Calculated properties

compound & case & theory & remark & ΔE_seg from a substitutional site in bulk RuAl (negative = attractive) [eV] \\
\hline
W substituting for Al at the Σ7 (321)[-111] symmetric tilt grain boundary in CsCl-type RuAl & substituting for Al 1.5 Å from the boundary plane, one solute atom per 1.00 nm² & r2SCAN & not checked against measurements & 0.38 \\
Ru-site Ta at the commensurate RuAl(110)/TiN(111) heterointerface, Ti-terminated on the TiN side & solute replacing the most open Ru atom, one per 1.64 nm², 13:21 surface-cell coincidence, 11.3° rotation, strain on TiN 1.7% and -1.2% & r2SCAN & not checked against measurements; an idealized interface, with no sites tried inside the TiN & 0.58 \\
Ta substituting for Ru at the coincidence interface of RuAl(110) with O-terminated α-quartz SiO2(0001) & substituting on the most compressed Ru site, one solute atom per 1.26 nm², matched at 10:6 surface cells, rotated by 0°, SiO2 strained by 1.1% and -1% & r2SCAN & not checked against measurements; an idealized interface, with no sites tried inside the SiO2; the partner has distorted; may not be fully relaxed; the host has moments that may be an artifact; the interface was relaxed in a higher electronic state & 0.04 \\
Ni substituting for Ru at the coincidence interface of RuAl(110) with Si-terminated 3C-SiC(111) & substituting on the most open Ru site, one solute atom per 1.64 nm², matched at 13:20 surface cells, rotated by 16.1°, SiC strained by 0.8% and -1.3% & r2SCAN & not checked against measurements; an idealized interface, with no sites tried inside the SiC & 0.57 \\